A Ga atom (bonded to 4 O; 3.79 Å from the defect) at an O vacancy holding one H (charge -1; as H on metal; the missing O was bonded to 2 In, 1 Ga and 1 Zn; nearest metals Ga at 1.8 Å, Zn at 1.9 Å, In at 2.3 Å, In at 3.5 Å and In at 3.6 Å) in InGaZnO4 (amorphous, quench rate = 270 K/ps) was studied in HSE06 on r²SCAN geometries (remark: such values missed their lab check; a learned potential made the glass; metals trap two of the electrons, and in HSE06 such forms are almost never as stable as charge +1; includes a lasting rearrangement of the glass), where its C_Q (e²qQ/h) of ⁷¹Ga equals 16.6 MHz. A Ga atom (bonded to 5 O; 3.74 Å from the defect) at interstitial H (charge -1; as H on metal; nearest metals Ga at 1.6 Å, Ga at 2.2 Å, Ga at 2.5 Å, Ga at 2.6 Å and Ga at 3.2 Å) in amorphous-phase Ga2O3 was studied in LAK on r²SCAN geometries (remark: such values missed their lab check; a learned potential made the glass; usually not the lowest form at this charge; includes a lasting rearrangement of the glass), where its C_Q (e²qQ/h) of ⁷¹Ga equals -17.6 MHz.